First-principles data

| Formula | Space group | System | Functional | Remark | Defect formation energy [eV] |
|---|---|---|---|---|---|
| rhombohedral SnZnSe2 | R3m | Sn(i)⁰, vs. pure elements, 28 atoms/cell | DFT-LDA | doubtful: it includes the strain energy of another functional's geometry | 0.50 |
| rhombohedral ordered In0.5GaAl0.5Se3 | R3 | Vac(Ga)⁰ (site 1 of 2), vs. pure elements, 30 atoms/cell | DFT (PBEsol) | - | 3.19 |
| tetragonal Pt5AlP | P4/mmm | Vac(Al)⁰, vs. pure elements, 28 atoms/cell | DFT (PBEsol) | - | 3.69 |
| 3R-copper indium oxide | - | Vac(O)⁰, vs. pure elements, 28 atoms/cell | DFT (PBE) | - | 3.55 |
| CoSi2 | R-3m | neutral Si interstitial, under -2.25% of biaxial strain in the (111) plane, 24-atom cell, Si-rich | PET-OMat-S (machine-learned potential) | - | 2.28 |
| TaNb7N8 | Fmm2 | neutral Nb vacancy (site 1 of 4), 32-atom cell, from the pure elements | DFT (PBEsol) | - | 3.87 |
| hexagonal NbWS4 | P-6m2 | Vac(S)⁰ (next to 3 W), vs. pure elements, 24 atoms/cell | PET-MAD-S 1.6 (machine-learned potential) | doubtful: it includes the strain energy of another functional's geometry | 3.77 |
| monoclinic ordered Si0.5Ge0.5 | P21 | Vac(Si)⁰ (site 7 of 8), 32-site supercell, μ_Ge at the Ge-rich limit | DFT-LDA | doubtful: it includes the strain energy of another functional's geometry | 3.05 |
| B1 lead telluride | - | Pb(Te)⁰, 32-site supercell, μ_Pb at the Pb-rich limit | DFT (PBEsol) | - | 1.36 |
| orthorhombic Si4CGe3 | Amm2 | C(Si)⁰ (next to 4 Ge), vs. pure elements, 32 atoms/cell | PET-MAD-S 1.6 (machine-learned potential) | - | 1.22 |
| tetragonal TiVZn6 | P4/mmm | neutral antisite vanadium on the zinc sublattice (next to 4 Ti and 8 Zn), vs. pure elements, 32 atoms/cell | r2SCAN meta-GGA | doubtful: it includes the strain energy of another functional's geometry | -0.07 |
| trigonal Si6Ge5Sn | P3m1 | Vac(Si)⁰ (site 4 of 6), vs. pure elements, 36 atoms/cell | PET-OMat-S (machine-learned potential) | - | 2.92 |
| rhombohedral ordered Al0.5Ga0.5N | R-3m | Vac(N)⁰, vs. pure elements, 28 atoms/cell | r2SCAN+rVV10 | doubtful: it includes the strain energy of another functional's geometry | 4.99 |
| tetragonal MgPbO2 | P4mm | Vac(Pb)⁰ (site 1 of 3), vs. pure elements, 24 atoms/cell | rev-vdW-DF2 | - | 3.50 |
| hexagonal tantalum carbide | P63mc | C(i)⁰, 36-site supercell, μ_Ta at the Ta-rich limit | revPBE | doubtful: it includes the strain energy of another functional's geometry | 1.94 |
| TiNbGe4 | Amm2 | neutral Nb vacancy, 30-atom cell, from the pure elements | rev-vdW-DF2 | doubtful: it includes the strain energy of another functional's geometry | 0.45 |